Crystal, Symmetry, System, Theory, Remark, E_surf [J/m2]
PbCdSn2Te4 (010) surface, "C2/m, monoclinic", 6.6 Å film, DFT-r2SCAN, -, 0.35
YZn2Ge2 (001) surface, "Cmcm, orthorhombic", 4.0 Å film, HISS, doubtful: it includes the strain energy of another functional's geometry, 0.87
Al2VO5 (001) surface, "Cmcm, orthorhombic", 14.3 Å film, PET-OMat-S (machine-learned potential), -, 1.02
MgS2 (001) surface, "Pa-3, cubic", 12.1 Å film, DFT-HSE06, -, 0.41